Compound; Symmetry; Case; Functional; Remark; Phononic thermal conductivity κph parallel to the crystallographic b axis at 300 K from the BTE with a machine learning potential (MLP) [W/m-K]; Phonon thermal conductivity along the c axis at 300 K from the BTE with an ML potential [W/m-K]
Mo4 N8 Zn2 Zr1; P2/m, #10; temperature: 300; Boltzmann equation in PET-MAD, on a structure that the potential relaxed and DFT didn't; "without scattering by electrons; metallic, and in good metals electrons carry most of the heat; the lattice part leaves out scattering by electrons, so may be too high"; 24.99; 4.91
KMn2FeO6; C2/m; temperature: 300; Boltzmann equation in PET-OMat, on a structure that the potential relaxed and DFT didn't; without scattering by spins; 27.36; 3.36
Al1 Cs1 Ge1 Sn4; I-4m2, #119; temperature: 300; Boltzmann equation in PET-MAD, on a structure that the potential relaxed and DFT didn't; "without scattering by electrons; metallic, and in good metals electrons carry most of the heat; the lattice part leaves out scattering by electrons, so may be too high"; 2.52; 2.67
Br2 Ni1 O6; P2_1, #4; temperature: 300; Boltzmann equation in PET-OMat, on a structure that the potential relaxed and DFT didn't; without scattering by spins; 0.78; 1.39